First-principles data

Crystal	Symmetry	Case	Functional	Remark	Result
Sb₄SSeTe₄	Cm	-	r²SCAN+D3(BJ)	-	directionally averaged hole effective mass (harmonic mean) 0.269 mₑ
PdCs₂S₂	Cmc2₁	-	OFR2	-	directionally averaged hole effective mass (harmonic mean) 1.513 mₑ
Li₁₀GeP₂S₁₂	P4₂mc	-	r²SCAN+SOC	-	directionally averaged hole effective mass (harmonic mean) 2.714 mₑ
C16H4Cl4N4	P-1	-	SG4	doubtful	directionally averaged hole effective mass (harmonic mean) 1.435 mₑ
Au₂GeSe₃	Cmc2₁	biaxially strained by -0.75% in the (100) plane	LDA	-	directionally averaged hole effective mass (harmonic mean) 0.820 mₑ
AlLaCl₆	C2	-	PBEsol	doubtful	directionally averaged hole effective mass (harmonic mean) 5.284 mₑ
PbSnSe2	Amm2	-	optB86b-vdW	-	directionally averaged hole effective mass (harmonic mean) 0.161 mₑ
SrRaO₄	C2/m	under 12 GPa	HSE06	doubtful	directionally averaged hole effective mass (harmonic mean) 2.554 mₑ
LiNa₂PSe₄	I-4	-	LDA	-	directionally averaged hole effective mass (harmonic mean) 0.797 mₑ
C₄Cl₄S₃	P-1	-	LDA	doubtful	directionally averaged hole effective mass (harmonic mean) 3.567 mₑ
CaIn2O4	Fd-3m	-	BEEF-vdW	doubtful	directionally averaged hole effective mass (harmonic mean) 1.984 mₑ
Ba3Ca2Nb4O15	P3m1	-	TASK	-	directionally averaged hole effective mass (harmonic mean) 1.837 mₑ
ZrAl₄GeS₁₀	Amm2	biaxially strained by +0.5% in the (100) plane	TASK	-	directionally averaged hole effective mass (harmonic mean) 0.564 mₑ
NbPbBaNaO₆	F-43m	-	r2SCAN	doubtful	directionally averaged hole effective mass (harmonic mean) 1.521 mₑ
GaHg₂NaSe₃S	Cm	-	LDA	-	directionally averaged hole effective mass (harmonic mean) 0.193 mₑ
CdMgLi₂P₂	P-4m2	-	PBEsol	-	directionally averaged hole effective mass (harmonic mean) 0.278 mₑ; Voigt–Reuss–Hill shear modulus 41.27 GPa; E_VRH 100.2 GPa; elastic stiffness c11 115.7 GPa; elastic stiffness c12 28.67 GPa